Computed values

1. thermal Ru ALD (Ru(dmpd)2 + O2) on Ru(10-15), doses: 10 Pa for 2 s then 100 Pa for 10 s, with 5 s purges, dmpd: 2,4-dimethylpentadienyl: a mean-field microkinetic model on optB88-vdW//rev-vdW-DF2 (worse than guessing on published processes) (remark: this model missed its lab check; every site acts as a step edge in the model; the precursor already loosens a ligand as it lands; the model has no sink for the precursor's carbon, so any that stays limits growth; saturation is unsure, as dense layers rebuild the surface) lowest temperature of the ALD window (scanned from 50 to 400 °C) 250 °C
2. thermal NiCp2/N2O ALD of Ni on Ni(111), doses: 10 Pa for 2 s then 100 Pa for 10 s, with 5 s purges: a mean-field microkinetic model on r2SCAN+rVV10//rev-vdW-DF2 (worse than guessing on published processes) (remark: this model missed its lab check; the model has no sink for the precursor's carbon, so any that stays limits growth) lowest temperature of the ALD window (scanned from 50 to 400 °C) 275 °C
3. Pt deposition on the (111) face of Pt via thermal ALD half-cycles of Pt(acac)2 and H2, doses: 10 Pa for 2 s then 100 Pa for 10 s, with 5 s purges, acac: acetylacetonate: a mean-field microkinetic model on r2SCAN+rVV10//rev-vdW-DF2 (worse than guessing on published processes) (remark: this model missed its lab check; the model has no sink for the precursor's carbon, so any that stays limits growth) lowest temperature of the ALD window (scanned from 50 to 400 °C) 100 °C